a model fitted to full electron-phonon transport (PBEsol, on bands fitted to HSE06's) run on LiSbO3 in R-3 finished: maximum p-type power factor (direction-averaged, from a model fitted to full matrix elements) = 4.6 μW/(cm K²)